Relaxed structures from a DFT study of these cases:
- Fe on In's site with added H near the interface of amorphous HfO2 on amorphous In2O3
- Fe on In's site near the interface of amorphous HfO2 on amorphous In2O3

They can include metastable forms and reference structures, such as a clean host or a free molecule. Learned potentials proposed many of the starting structures, and made any amorphous part.

A periodic cell (FeHHf40In51O158, charge +1, net moment 5 μB), relaxed in r2SCAN:
251
Lattice="11 0 0 0 11 0 0 0 26.2338" pbc="T T T"
O 10.903 9.511 0.023
Hf 5.436 5.536 0.217
Hf 7.726 8.21 0.218
O 5.858 9.516 0.234
O 9.524 7.199 0.281
O 10.965 4.591 0.405
In 9.836 0.245 0.611
O 1.095 0.854 0.553
O 3.807 6.553 0.584
O 7.74 0.891 0.729
In 1.737 5.748 0.695
O 2.717 3.721 0.981
O 2.812 9.698 1.135
In 5.743 0.386 1.372
In 0.769 2.917 1.371
In 4.375 8.365 1.485
O 3.792 1.308 1.579
O 8.662 9.395 1.69
O 6.515 7.407 1.778
O 9.923 1.998 1.854
In 10.661 8.392 1.934
In 7.951 2.866 1.993
O 5.55 4.694 2.011
O 1.426 7.321 2.163
In 2.143 0.178 2.455
O 6.107 2.078 2.621
In 4.199 3.115 2.662
O 1.006 4.807 2.875
O 8.261 4.713 3.008
O 0.186 10.248 3.092
O 5.604 10.172 3.186
O 1.375 1.986 3.266
In 7.415 9.066 3.321
In 6.524 5.925 3.391
O 4.212 7.526 3.445
In 10.139 5.384 3.609
O 9.882 7.495 3.741
In 2.346 6.478 3.818
In 10.308 1.412 3.869
O 8.268 1.945 4.051
O 3.491 4.511 4.16
In 6.35 0.92 4.519
O 2.661 10.564 4.498
O 4.346 1.963 4.611
In 1.559 3.626 4.635
O 7.048 7.52 4.62
O 10.415 3.439 4.734
In 4.2 9.043 4.898
O 7.857 10.351 4.923
In 0.78 9.618 5.056
O 6.405 4.912 5.314
O 2.221 8.069 5.346
In 8.304 3.553 5.449
O 1.246 5.605 5.55
O 10.713 0.508 5.69
O 9.177 5.511 5.664
In 8.901 7.552 5.702
In 4.773 3.665 5.78
In 3.199 0.873 6.117
O 6.705 2.344 6.176
O 5.064 10.642 6.156
O 1.848 2.585 6.424
O 10.325 8.919 6.473
In 8.983 10.617 6.624
O 4.612 7.876 6.724
In 6.057 6.29 6.915
In 10.725 4.969 6.989
In 2.617 6.712 7.015
O 4.192 5.182 7.19
O 7.467 7.882 7.271
O 4.224 2.328 7.448
O 9.62 3.133 7.429
In 0.34 1.628 7.518
O 1.895 10.9 7.588
In 5.715 9.351 7.846
In 6.033 1.371 7.862
O 7.43 10.782 8.041
O 1.544 5.021 8.122
O 10.026 6.468 8.292
O 10.161 0.134 8.367
In 2.95 3.601 8.503
O 7.194 5.276 8.563
O 1.676 7.683 8.583
In 0.392 9.289 8.555
O 4.743 0.023 9.043
In 8.236 7.217 9.136
In 8.699 3.54 9.348
O 1.5 2.167 9.351
O 5.991 8.15 9.535
In 2.683 0.356 9.589
O 6.648 2.456 9.556
In 0.657 6.072 9.695
O 9.594 8.891 9.694
O 10.437 4.378 10.026
In 8.789 10.893 9.992
In 6.006 4.511 10.111
O 4.025 4.158 10.163
H 6.547 9.511 10.243
O 1.387 9.97 10.402
O 9.346 1.863 10.641
O 6.853 10.305 10.754
In 5.559 1.018 10.87
In 0.359 2.863 11.113
O 7.991 7.278 11.199
O 3.576 1.158 11.347
O 7.773 4.266 11.3
O 3.524 7.355 11.265
Fe 5.386 7.753 11.268
O 1.639 4.692 11.538
O 0.47 7.135 11.452
O 5.687 5.917 11.67
In 9.714 8.281 11.822
In 1.974 8.611 11.855
In 3.605 5.309 11.978
O 9.046 10.295 12.074
O 6.725 1.21 12.521
In 8.29 2.61 12.459
In 7.666 5.893 12.721
O 0.95 1.59 12.786
O 10.213 3.688 12.897
O 5.777 8.659 12.926
In 0.213 5.509 12.952
In 3.006 2.222 13.075
O 4.486 3.644 13.094
In 7.163 10.24 13.193
O 0.259 9.022 13.297
O 9.506 6.801 13.435
O 3.149 9.061 13.519
In 10.344 10.867 13.569
O 9.271 1.582 14.048
O 3.923 6.066 14.085
O 7.238 3.47 14.216
O 1.619 3.933 14.218
O 6.606 6.021 14.493
O 3.67 0.979 14.598
Hf 0.139 2.65 14.598
Hf 4.542 8.052 14.632
O 8.852 9.385 14.628
Hf 5.42 4.262 14.797
O 0.773 6.392 14.789
In 2.255 10.411 14.793
O 6.916 0.317 15.127
O 0.532 0.544 15.194
Hf 10.457 7.972 15.159
Hf 2.456 5.487 15.516
O 6.274 8.46 15.573
Hf 7.963 2.166 15.653
O 9.695 3.601 15.691
O 1.211 8.838 15.733
O 3.615 3.829 15.91
O 3.881 9.723 16.073
Hf 4.945 0.604 16.195
O 9.155 6.478 16.215
O 5.916 2.571 16.262
O 3.416 7.177 16.277
Hf 7.127 6.829 16.401
Hf 8.078 10.006 16.485
O 9.177 0.753 16.606
O 0.933 2.48 16.6
O 5.726 5.326 16.678
O 9.954 9.101 16.922
Hf 9.379 4.73 17.302
Hf 0.137 0.815 17.419
O 1.829 5.064 17.389
Hf 2.367 8.542 17.351
O 8.051 3.199 17.512
O 6.291 10.75 17.482
O 3.647 1.13 17.611
Hf 2.609 3.114 17.647
O 7.565 8.352 17.692
O 1.45 10.363 17.942
Hf 6.264 3.981 18.014
O 0.784 7.46 18.114
O 7.646 5.616 18.249
O 4.435 3.404 18.554
O 10.646 4.475 18.766
O 8.556 10.266 18.825
Hf 10.131 8.611 18.921
O 10.084 1.579 19.027
O 1.512 1.669 18.954
Hf 6.598 9.656 19.116
O 3.205 9.019 19.208
Hf 2.941 0.135 19.39
Hf 1.272 5.822 19.352
O 5.828 7.852 19.482
O 2.156 3.88 19.632
O 3.213 6.232 19.626
O 9.065 7.241 19.864
O 4.982 10.731 19.89
Hf 0.253 2.943 20.126
O 6.143 4.484 20.085
Hf 7.152 6.413 20.224
O 10.571 9.966 20.323
Hf 8.963 0.578 20.41
Hf 4.11 3.671 20.518
O 7.228 1.795 20.571
O 0.493 7.49 20.601
Hf 4.048 7.653 20.578
O 3.679 1.699 20.785
O 7.207 10.241 21.045
O 0.322 4.946 21.164
O 1.989 10.723 21.229
O 9.601 2.493 21.325
O 8.457 5.145 21.281
Hf 5.643 0.773 21.514
O 5.499 6.623 21.599
Hf 7.483 3.481 21.81
Hf 9.908 6.555 21.836
Hf 0.891 9.108 21.794
O 1.108 2.476 21.982
O 3.217 4.719 21.975
O 7.83 7.595 21.979
O 5.399 2.857 22.129
O 2.786 8.017 22.108
O 9.319 0.137 22.366
O 10.03 8.538 22.658
O 4.288 10.918 22.719
Hf 2.506 1.068 22.813
Hf 8.056 9.566 22.879
Hf 1.329 4.46 23.009
O 6.516 4.753 23.229
O 0.597 6.455 23.228
Hf 10.255 1.78 23.264
Hf 6.6 6.765 23.429
O 6.804 0.3 23.504
O 8.235 2.749 23.482
Hf 4.47 4.393 23.585
O 6.197 8.799 23.657
O 0.834 0.57 23.779
O 3.021 2.82 23.806
O 9.121 6.304 23.894
O 1.18 9.012 23.871
O 10.764 3.658 23.988
O 4.666 6.386 24.14
Hf 2.663 7.297 24.086
O 2.528 5.232 24.465
Hf 5.061 10.299 24.527
Hf 10.478 7.878 24.709
O 8.608 9.051 24.809
O 3.159 0.428 24.852
O 3.556 8.915 24.937
O 9.388 1.113 25.002
Hf 7.457 1.762 25.077
In 9.4 4.739 25.294
O 4.968 3.869 25.493
O 6.908 6.575 25.523
O 5.502 1.141 25.558
O 1.274 7.336 25.631
Hf 1.815 10.1 25.579
In 3.541 2.247 25.863
O 7.877 3.563 26.143

A periodic cell (FeHHf40In51O158, charge +5, net moment 3 μB), relaxed in r2SCAN:
251
Lattice="11 0 0 0 11 0 0 0 26.2338" pbc="T T T"
O 10.874 9.488 0.046
Hf 5.456 5.41 0.15
Hf 7.736 8.202 0.24
O 9.514 7.194 0.322
O 5.825 9.491 0.302
O 10.953 4.538 0.503
In 1.803 5.619 0.542
In 9.758 0.196 0.593
O 1.12 0.779 0.564
O 3.847 6.421 0.659
O 7.702 0.911 0.754
O 2.725 3.629 0.972
In 0.769 2.777 1.248
O 2.698 9.547 1.228
In 5.766 0.346 1.435
In 4.373 8.297 1.393
O 3.823 1.241 1.627
O 8.668 9.437 1.743
O 9.927 1.92 1.867
O 6.63 7.491 1.91
In 10.647 8.436 1.939
In 7.968 2.839 1.982
O 5.664 4.635 1.966
O 1.469 7.295 2.127
In 2.173 0.15 2.488
In 4.26 3.091 2.612
O 6.143 2.053 2.712
O 8.416 4.716 2.844
O 1.191 5.09 2.891
O 1.429 2.037 3.218
O 0.26 10.229 3.173
In 6.723 5.869 3.286
O 4.255 7.6 3.414
In 7.41 9.032 3.38
O 5.665 10.221 3.363
In 10.223 5.351 3.557
O 10.011 7.465 3.72
In 10.379 1.416 3.872
In 2.509 6.51 3.856
O 8.347 1.982 4.149
O 3.637 4.454 4.13
In 6.458 0.932 4.595
In 1.713 3.603 4.633
O 2.751 10.601 4.558
O 10.575 3.49 4.673
O 7.189 7.402 4.693
O 4.437 1.889 4.808
In 4.285 9.084 4.906
O 7.901 10.3 5.04
In 0.904 9.681 5.143
O 6.618 4.79 5.184
O 2.329 8.07 5.416
In 8.462 3.52 5.576
O 1.514 5.546 5.62
In 9.122 7.603 5.645
O 10.763 0.571 5.722
In 4.952 3.651 5.718
O 9.334 5.541 5.707
In 3.28 0.816 6.261
O 6.737 2.296 6.319
O 5.111 10.544 6.421
O 2.052 2.628 6.486
O 10.45 8.98 6.537
In 6.397 6.315 6.619
O 4.791 7.701 6.602
In 9.029 10.627 6.707
In 10.939 5.002 6.995
In 2.878 6.612 6.993
O 4.454 4.983 7.236
O 7.675 7.979 7.286
O 9.743 3.217 7.4
In 0.421 1.68 7.515
O 1.871 10.877 7.623
In 5.857 9.123 7.896
In 6.092 1.265 8.011
O 4.07 1.726 8.138
O 1.79 5.093 8.213
O 10.513 6.674 8.199
O 7.503 5.395 8.347
O 7.437 10.682 8.326
O 10.151 0.245 8.378
In 3.127 3.573 8.556
O 2.039 7.794 8.616
In 0.506 9.4 8.576
In 8.685 7.213 8.973
O 1.476 2.277 9.337
O 6.684 2.686 9.345
In 8.591 3.588 9.274
H 2.71 7.979 9.306
O 5.676 7.635 9.42
O 4.685 10.271 9.397
In 2.804 0.525 9.652
O 9.717 8.996 9.722
In 6.062 5.499 9.833
In 0.807 5.987 9.806
O 10.311 4.483 9.992
In 8.818 10.994 10.023
O 4.343 4.35 10.154
O 1.498 10.069 10.358
O 9.334 1.956 10.62
O 5.055 9.883 10.721
O 8.097 7.078 10.934
In 5.427 2.672 11.137
In 0.3 2.908 11.052
O 3.323 7.456 11.094
O 3.623 1.623 11.231
Fe 5.178 8.1 11.16
O 7.295 4.298 11.323
O 0.408 7.17 11.436
O 1.656 4.746 11.471
O 5.577 6.381 11.718
In 9.59 8.282 11.812
O 6.744 1.285 11.938
In 1.832 8.722 11.891
In 3.593 5.471 11.975
O 8.61 10.217 12.006
In 8.273 2.713 12.406
O 0.886 1.68 12.726
In 7.556 5.986 12.671
O 10.127 3.757 12.83
O 5.657 8.737 12.833
In 0.142 5.554 12.933
O 4.511 3.689 12.951
In 6.701 10.531 13.013
In 2.876 2.329 13.097
O 0.106 9.125 13.182
O 9.395 6.829 13.396
O 3.049 9.122 13.497
In 9.997 10.783 13.65
O 9.174 1.609 13.97
O 3.832 6.097 14.049
O 7.077 3.291 14.141
O 1.54 3.954 14.149
O 3.605 1.001 14.526
Hf 0.049 2.637 14.543
O 6.609 5.879 14.483
Hf 4.371 8.094 14.673
O 8.814 9.3 14.659
Hf 5.374 4.218 14.814
O 0.698 6.398 14.76
In 2.122 10.474 14.757
O 6.794 0.312 14.988
O 0.379 0.553 15.12
Hf 10.35 7.941 15.217
Hf 2.373 5.477 15.498
O 6.164 8.383 15.458
Hf 7.884 2.155 15.649
O 9.579 3.574 15.645
O 1.098 8.869 15.69
O 3.533 3.805 15.825
O 3.766 9.743 16.037
Hf 4.837 0.619 16.18
O 9.082 6.454 16.204
O 3.304 7.192 16.25
O 5.842 2.56 16.261
Hf 7.04 6.795 16.37
Hf 7.981 9.96 16.44
O 9.077 0.708 16.54
O 0.858 2.475 16.535
O 5.64 5.298 16.658
O 9.838 9.045 16.958
Hf 9.302 4.706 17.293
Hf 2.25 8.568 17.336
Hf 0.038 0.832 17.395
O 1.772 5.055 17.367
O 6.225 10.761 17.404
O 7.974 3.18 17.503
O 3.541 1.132 17.575
Hf 2.519 3.103 17.636
O 7.387 8.349 17.624
O 1.33 10.366 17.931
Hf 6.196 3.975 18.029
O 0.717 7.449 18.098
O 7.574 5.608 18.23
O 4.347 3.414 18.525
O 10.581 4.468 18.749
O 8.473 10.234 18.82
O 1.425 1.68 18.914
O 9.993 1.571 19
Hf 10.087 8.613 18.957
Hf 6.512 9.669 19.085
O 3.131 9.017 19.177
Hf 1.208 5.816 19.349
Hf 2.855 0.137 19.382
O 5.773 7.867 19.512
O 2.075 3.874 19.623
O 3.153 6.202 19.644
O 4.907 10.761 19.837
O 8.988 7.25 19.86
Hf 0.168 2.938 20.119
O 6.063 4.49 20.077
Hf 7.088 6.415 20.23
Hf 8.885 0.56 20.407
O 10.502 9.978 20.352
Hf 4.022 3.689 20.495
O 7.159 1.792 20.565
O 0.427 7.495 20.596
Hf 3.985 7.649 20.566
O 3.605 1.704 20.766
O 7.118 10.231 21.044
O 0.249 4.939 21.165
O 1.936 10.713 21.213
O 9.536 2.477 21.319
O 8.392 5.141 21.281
Hf 5.562 0.777 21.476
O 5.431 6.62 21.618
Hf 7.426 3.473 21.81
Hf 9.849 6.546 21.843
Hf 0.832 9.107 21.805
O 1.04 2.47 21.98
O 3.143 4.712 21.998
O 7.782 7.574 22.005
O 5.328 2.865 22.112
O 2.74 8.021 22.107
O 9.238 0.131 22.371
O 9.984 8.525 22.677
O 4.245 10.909 22.719
Hf 2.439 1.05 22.803
Hf 7.998 9.556 22.888
Hf 1.266 4.44 23.01
O 0.571 6.444 23.23
Hf 10.198 1.762 23.255
O 6.473 4.734 23.253
Hf 6.532 6.75 23.434
O 6.755 0.278 23.539
O 8.178 2.727 23.476
Hf 4.428 4.334 23.559
O 6.157 8.775 23.696
O 0.771 0.539 23.753
O 2.975 2.777 23.813
O 9.111 6.284 23.935
O 1.153 8.983 23.887
O 10.728 3.631 24.032
Hf 2.628 7.269 24.062
O 4.61 6.323 24.168
O 2.451 5.195 24.522
Hf 5.025 10.287 24.518
Hf 10.448 7.851 24.711
O 8.59 9.054 24.833
O 3.112 0.356 24.86
O 9.34 1.121 25.019
O 3.538 8.846 25
Hf 7.402 1.751 25.066
In 9.39 4.714 25.336
O 4.953 3.759 25.451
O 5.467 1.08 25.6
O 6.856 6.598 25.567
Hf 1.794 10.021 25.601
O 1.263 7.319 25.655
In 3.537 2.157 25.849
O 7.824 3.574 26.146

A periodic cell (FeHHf40In51O158, charge +4, net moment 4 μB), relaxed in HSE06:
251
Lattice="11 0 0 0 11 0 0 0 26.2338" pbc="T T T"
Hf 5.333 5.527 0.092
O 10.887 9.528 0.05
O 9.498 7.241 0.343
Hf 7.729 8.23 0.292
O 5.79 9.51 0.318
O 1.111 0.863 0.54
O 10.94 4.568 0.534
In 9.784 0.231 0.608
O 3.75 6.538 0.643
O 7.713 0.903 0.764
In 1.689 5.765 0.799
O 2.722 3.717 0.933
O 2.791 9.778 1.129
In 0.798 2.837 1.278
In 5.747 0.393 1.429
In 4.271 8.377 1.438
O 3.833 1.352 1.613
O 8.681 9.446 1.792
O 9.95 1.945 1.873
O 5.649 4.754 1.905
In 8.002 2.847 1.966
O 6.618 7.543 1.954
In 10.661 8.471 1.971
O 1.433 7.45 2.133
In 2.183 0.209 2.486
In 4.29 3.212 2.509
O 6.151 2.132 2.693
O 8.443 4.725 2.824
O 1.204 4.973 2.969
O 1.418 2.04 3.228
O 0.255 10.298 3.195
In 6.772 5.879 3.257
O 5.68 10.291 3.343
O 4.123 7.688 3.437
In 7.372 9.066 3.399
In 10.243 5.33 3.562
In 2.272 6.692 3.844
O 10.057 7.44 3.765
In 10.399 1.443 3.879
O 8.371 2.017 4.127
O 3.692 4.356 4.132
In 6.5 0.98 4.556
In 1.754 3.621 4.619
O 2.732 10.636 4.572
O 7.204 7.408 4.684
O 10.592 3.496 4.754
O 4.542 1.811 4.942
In 4.227 9.097 4.955
O 7.868 10.333 5.062
O 6.641 4.795 5.174
In 0.876 9.748 5.158
O 2.267 8.136 5.488
In 8.495 3.515 5.597
O 1.55 5.577 5.625
In 9.125 7.596 5.639
O 10.729 0.593 5.741
In 4.981 3.647 5.68
O 9.328 5.54 5.722
In 3.29 0.809 6.295
O 6.836 2.284 6.339
O 2.06 2.624 6.487
O 10.417 8.998 6.541
O 5.039 10.448 6.478
In 6.404 6.303 6.603
O 4.777 7.641 6.614
In 9.01 10.636 6.715
In 10.957 4.998 6.958
In 2.883 6.602 6.991
O 4.441 4.926 7.223
O 7.657 7.959 7.289
O 9.771 3.238 7.441
In 0.422 1.689 7.519
O 1.852 10.899 7.638
In 5.836 9.095 7.912
In 6.113 1.284 7.994
O 4.091 1.707 8.175
O 1.788 5.086 8.215
O 10.486 6.62 8.206
O 7.417 10.68 8.342
O 10.136 0.255 8.377
O 7.483 5.391 8.364
In 3.141 3.571 8.52
O 2.01 7.789 8.605
In 0.505 9.422 8.575
In 8.679 7.209 8.961
O 1.486 2.283 9.341
In 8.6 3.591 9.287
H 2.673 7.977 9.294
O 6.715 2.657 9.364
O 5.671 7.632 9.44
O 4.649 10.222 9.422
In 2.803 0.534 9.663
O 9.72 8.995 9.711
In 6.062 5.503 9.847
In 0.782 5.96 9.797
In 8.819 10.989 10.021
O 4.356 4.339 10.146
O 10.296 4.473 10.058
O 1.512 10.062 10.35
O 9.339 1.942 10.631
O 5.034 9.87 10.712
O 8.106 7.074 10.922
In 5.432 2.663 11.123
In 0.308 2.9 11.054
O 3.32 7.448 11.113
O 3.643 1.608 11.239
Fe 5.149 8.093 11.167
O 7.303 4.293 11.334
O 0.404 7.161 11.417
O 1.656 4.757 11.475
O 5.576 6.375 11.724
In 9.591 8.274 11.795
In 1.815 8.712 11.877
O 6.735 1.29 11.957
In 3.595 5.456 11.966
O 8.596 10.201 12.001
In 8.28 2.702 12.404
O 0.919 1.699 12.709
In 7.558 5.985 12.657
O 10.133 3.745 12.849
O 5.638 8.756 12.83
O 4.512 3.677 12.944
In 0.134 5.545 12.912
In 6.69 10.531 13
In 2.899 2.306 13.099
O 0.087 9.122 13.154
O 9.395 6.818 13.373
O 3.017 9.116 13.484
In 9.969 10.745 13.676
O 9.184 1.585 13.956
O 3.826 6.089 14.034
O 7.087 3.25 14.14
O 1.554 3.933 14.15
O 3.604 0.98 14.53
Hf 0.061 2.618 14.524
O 6.64 5.827 14.472
O 0.695 6.376 14.735
Hf 4.345 8.081 14.658
O 8.818 9.265 14.678
Hf 5.391 4.189 14.804
In 2.121 10.454 14.762
O 6.808 0.276 14.983
O 0.387 0.533 15.092
Hf 10.348 7.907 15.219
O 6.133 8.317 15.438
Hf 2.374 5.454 15.477
Hf 7.895 2.126 15.641
O 9.59 3.531 15.653
O 1.087 8.852 15.689
O 3.55 3.798 15.817
O 3.76 9.726 16.027
Hf 4.843 0.596 16.18
O 5.851 2.532 16.248
O 9.082 6.419 16.193
O 3.282 7.181 16.23
Hf 7.035 6.769 16.357
O 9.098 0.679 16.531
O 0.883 2.444 16.516
Hf 7.997 9.938 16.459
O 5.651 5.269 16.64
O 9.828 8.989 16.968
Hf 9.299 4.679 17.286
O 1.775 5.032 17.346
Hf 2.246 8.551 17.338
Hf 0.056 0.822 17.391
O 6.234 10.743 17.4
O 7.97 3.157 17.491
O 3.55 1.104 17.573
Hf 2.532 3.088 17.62
O 7.355 8.331 17.609
O 1.333 10.35 17.926
Hf 6.204 3.958 18.02
O 0.718 7.432 18.099
O 7.573 5.584 18.222
O 4.363 3.377 18.512
O 10.588 4.441 18.726
O 8.474 10.21 18.811
O 1.44 1.665 18.901
O 10.011 1.547 18.994
Hf 10.089 8.587 18.972
Hf 6.512 9.649 19.086
O 3.142 9.014 19.168
Hf 1.213 5.794 19.334
Hf 2.865 0.115 19.389
O 5.772 7.855 19.533
O 2.094 3.858 19.592
O 3.135 6.24 19.613
O 4.924 10.741 19.849
O 8.957 7.249 19.859
Hf 0.184 2.921 20.108
O 6.063 4.474 20.066
Hf 7.077 6.4 20.254
Hf 8.902 0.539 20.407
O 10.499 9.963 20.354
Hf 4.046 3.63 20.483
O 7.176 1.774 20.572
O 0.396 7.489 20.586
Hf 3.979 7.641 20.584
O 3.607 1.665 20.776
O 7.142 10.215 21.037
O 0.263 4.92 21.127
O 1.935 10.687 21.215
O 9.561 2.443 21.309
O 8.399 5.123 21.273
Hf 5.597 0.744 21.5
O 5.422 6.622 21.641
Hf 7.427 3.459 21.813
Hf 0.824 9.088 21.82
O 3.163 4.681 21.923
Hf 9.842 6.539 21.851
O 1.051 2.454 21.966
O 7.783 7.55 22.02
O 5.344 2.841 22.096
O 2.709 7.999 22.112
O 9.251 0.116 22.371
O 9.969 8.512 22.683
O 4.25 10.89 22.713
Hf 2.473 1.055 22.784
Hf 7.997 9.552 22.899
Hf 1.28 4.441 22.971
O 6.472 4.743 23.22
O 0.542 6.427 23.189
Hf 10.214 1.747 23.253
O 6.748 0.274 23.511
O 8.196 2.707 23.464
Hf 4.412 4.367 23.529
Hf 6.557 6.75 23.472
O 6.151 8.779 23.685
O 0.807 0.532 23.76
O 2.991 2.794 23.778
O 1.121 8.968 23.905
O 10.754 3.617 24.016
O 9.099 6.269 23.96
Hf 2.587 7.277 24.097
O 4.646 6.337 24.229
O 2.515 5.213 24.374
Hf 5.019 10.284 24.536
Hf 10.421 7.858 24.738
O 3.142 0.428 24.83
O 8.561 9.046 24.841
O 9.352 1.084 25.004
O 3.493 8.898 24.966
Hf 7.43 1.743 25.072
In 9.437 4.692 25.325
O 4.955 3.81 25.429
O 5.49 1.097 25.592
O 6.847 6.624 25.603
O 1.196 7.222 25.621
Hf 1.774 10.137 25.561
In 3.549 2.219 25.828
O 7.917 3.515 26.127

A periodic cell (FeHHf40In51O158, charge +3, net moment 5 μB), relaxed in HSE06:
251
Lattice="11 0 0 0 11 0 0 0 26.2338" pbc="T T T"
O 10.884 9.517 0.048
Hf 5.344 5.513 0.115
O 9.498 7.226 0.336
Hf 7.729 8.212 0.29
O 5.786 9.503 0.313
O 1.098 0.856 0.543
O 10.946 4.553 0.516
In 9.789 0.225 0.614
O 3.753 6.525 0.635
O 7.717 0.887 0.76
In 1.69 5.751 0.789
O 2.721 3.704 0.947
O 2.783 9.768 1.123
In 0.794 2.834 1.294
In 5.75 0.382 1.432
In 4.266 8.367 1.43
O 3.83 1.337 1.62
O 8.676 9.427 1.784
O 9.94 1.939 1.885
O 5.64 4.731 1.924
O 6.606 7.517 1.934
In 7.997 2.844 1.976
In 10.662 8.455 1.972
O 1.433 7.429 2.127
In 2.173 0.196 2.485
In 4.289 3.177 2.557
O 6.158 2.108 2.688
O 8.434 4.731 2.806
O 1.181 4.955 2.961
O 1.411 2.028 3.23
O 0.251 10.28 3.185
In 6.757 5.868 3.274
O 5.676 10.275 3.339
O 4.119 7.678 3.421
In 7.374 9.055 3.395
In 10.226 5.319 3.583
In 2.279 6.665 3.838
O 10.045 7.432 3.76
In 10.384 1.446 3.895
O 3.682 4.376 4.144
O 8.354 2.022 4.151
In 6.487 0.963 4.578
In 1.74 3.621 4.616
O 2.729 10.626 4.559
O 7.193 7.403 4.669
O 10.578 3.483 4.755
O 4.515 1.835 4.871
In 4.227 9.091 4.939
O 7.89 10.331 5.038
O 6.634 4.793 5.197
In 0.871 9.733 5.151
O 2.258 8.126 5.465
In 8.469 3.504 5.637
O 1.53 5.576 5.622
In 9.111 7.583 5.638
O 10.734 0.578 5.74
In 4.975 3.632 5.708
O 9.329 5.527 5.716
In 3.288 0.825 6.263
O 6.782 2.269 6.356
O 5.061 10.476 6.442
O 2.033 2.616 6.458
O 10.421 8.982 6.537
In 6.365 6.294 6.646
O 4.762 7.666 6.567
In 9.022 10.618 6.714
In 10.949 4.986 6.969
In 2.877 6.611 6.98
O 4.441 4.962 7.208
O 7.664 7.942 7.262
O 9.759 3.228 7.449
In 0.434 1.685 7.524
O 1.884 10.897 7.629
In 5.827 9.104 7.906
In 6.089 1.223 8.035
O 4.087 1.776 8.092
O 1.79 5.088 8.211
O 10.48 6.604 8.212
O 7.478 10.661 8.295
O 10.174 0.243 8.381
O 7.486 5.372 8.372
In 3.15 3.593 8.553
O 2.009 7.791 8.595
In 0.527 9.438 8.584
In 8.676 7.219 8.949
O 1.508 2.277 9.335
In 8.587 3.598 9.319
O 5.644 7.615 9.339
H 2.655 7.933 9.313
O 6.748 2.583 9.384
O 4.821 10.453 9.365
In 2.87 0.533 9.643
O 9.736 8.994 9.715
In 0.785 5.959 9.801
In 6.071 5.585 9.869
In 8.829 10.988 10.009
O 4.385 4.352 10.133
O 10.319 4.453 10.053
O 1.566 10.069 10.342
O 9.358 1.929 10.646
O 5.219 10.038 10.688
O 8.082 7.078 10.902
In 0.328 2.884 11.048
In 5.455 2.696 11.114
O 3.261 7.448 11.084
Fe 5.049 8.158 11.143
O 3.647 1.663 11.213
O 7.353 4.291 11.313
O 0.367 7.159 11.414
O 1.674 4.766 11.479
O 5.575 6.33 11.757
In 9.551 8.273 11.797
In 1.778 8.709 11.881
O 6.728 1.374 12.043
In 3.62 5.469 11.969
O 8.568 10.213 11.994
In 8.302 2.73 12.418
O 0.941 1.698 12.711
In 7.511 6 12.658
O 10.16 3.738 12.853
In 0.127 5.55 12.904
O 5.601 8.8 12.935
In 6.611 10.563 12.938
O 4.526 3.683 12.962
In 2.917 2.319 13.088
O 0.053 9.123 13.152
O 9.37 6.807 13.368
O 2.98 9.084 13.492
In 9.923 10.742 13.677
O 9.188 1.598 13.965
O 3.841 6.093 14.051
O 7.118 3.327 14.172
O 1.566 3.935 14.16
O 3.6 0.981 14.524
Hf 0.078 2.613 14.52
O 6.618 5.888 14.503
Hf 4.399 8.104 14.634
O 0.691 6.382 14.725
O 8.805 9.248 14.681
In 2.114 10.453 14.748
Hf 5.391 4.225 14.811
O 6.801 0.296 14.983
O 0.372 0.521 15.085
Hf 10.342 7.91 15.216
Hf 2.377 5.472 15.475
O 6.145 8.356 15.544
Hf 7.888 2.128 15.634
O 9.616 3.527 15.665
O 1.081 8.85 15.686
O 3.554 3.815 15.833
O 3.762 9.734 16.008
Hf 4.848 0.595 16.166
O 9.089 6.424 16.21
O 3.286 7.188 16.234
O 5.848 2.538 16.251
Hf 7.039 6.775 16.392
Hf 7.974 9.932 16.446
O 9.084 0.674 16.528
O 0.899 2.424 16.514
O 5.651 5.276 16.668
O 9.839 9.023 16.962
Hf 9.306 4.673 17.282
O 1.764 5.032 17.344
Hf 2.247 8.549 17.321
Hf 0.048 0.81 17.379
O 6.219 10.724 17.407
O 7.973 3.156 17.488
O 3.561 1.105 17.574
Hf 2.536 3.09 17.613
O 7.423 8.325 17.66
O 1.346 10.358 17.914
Hf 6.205 3.95 18.023
O 0.709 7.437 18.097
O 7.579 5.576 18.239
O 4.365 3.373 18.519
O 10.588 4.435 18.73
O 8.471 10.229 18.822
O 1.442 1.663 18.904
O 10.014 1.544 18.993
Hf 10.066 8.584 18.957
Hf 6.518 9.646 19.091
O 3.137 9.012 19.161
Hf 1.21 5.795 19.328
Hf 2.864 0.115 19.376
O 5.771 7.848 19.522
O 2.095 3.859 19.593
O 3.132 6.237 19.614
O 8.965 7.235 19.876
O 4.921 10.731 19.858
Hf 0.19 2.916 20.104
O 6.062 4.467 20.075
Hf 7.077 6.394 20.254
O 10.499 9.953 20.343
Hf 8.905 0.54 20.408
Hf 4.044 3.627 20.486
O 7.175 1.77 20.577
O 0.4 7.48 20.585
Hf 3.976 7.645 20.572
O 3.609 1.662 20.778
O 7.138 10.212 21.046
O 0.261 4.916 21.129
O 1.933 10.686 21.214
O 9.565 2.438 21.311
O 8.396 5.117 21.279
Hf 5.593 0.739 21.5
O 5.419 6.624 21.634
Hf 7.421 3.456 21.818
Hf 9.844 6.532 21.847
Hf 0.823 9.081 21.81
O 3.163 4.677 21.929
O 1.054 2.45 21.967
O 7.779 7.546 22.024
O 5.342 2.835 22.103
O 2.713 7.999 22.107
O 9.256 0.108 22.373
O 9.97 8.505 22.679
O 4.25 10.89 22.719
Hf 2.473 1.051 22.786
Hf 7.997 9.545 22.9
Hf 1.279 4.436 22.97
O 6.466 4.74 23.221
O 0.553 6.426 23.185
Hf 10.214 1.743 23.254
O 6.751 0.268 23.521
O 8.194 2.7 23.466
Hf 4.407 4.362 23.538
Hf 6.54 6.75 23.467
O 6.146 8.777 23.685
O 0.809 0.531 23.766
O 2.991 2.788 23.785
O 1.119 8.966 23.899
O 10.749 3.615 24.009
O 9.112 6.261 23.957
Hf 2.586 7.27 24.09
O 4.635 6.337 24.219
O 2.508 5.204 24.382
Hf 5.018 10.282 24.542
Hf 10.423 7.851 24.733
O 3.142 0.425 24.838
O 8.559 9.034 24.838
O 9.357 1.081 25.007
O 3.489 8.895 24.961
Hf 7.432 1.734 25.077
In 9.432 4.686 25.325
O 4.953 3.809 25.437
O 5.489 1.095 25.598
O 6.845 6.609 25.592
O 1.198 7.219 25.618
Hf 1.77 10.131 25.557
In 3.549 2.216 25.842
O 7.912 3.509 26.13
